DFT results

r2SCAN+rVV10 gives Bi8Pd3Ca4 (space group P-4m2) a R(450 nm) of 47 %, a R(550 nm) of 69 %, a R(633 nm) of 74 % and a R(650 nm) of 75 %.

r2SCAN+rVV10 gives PdTe (space group R-3m) an unscreened Drude plasma frequency ħω_p of 6.27 eV, a lowest principal unscreened plasma frequency of 5.17 eV, a lowest plasmon energy of 14.99 eV, a −Re(ε)/Im(ε) at a wavelength of 633 nm of 1.4, a solar absorptance at zero transmittance of 28 % and a light transmittance τ_v of a 10 nm layer of 38 %.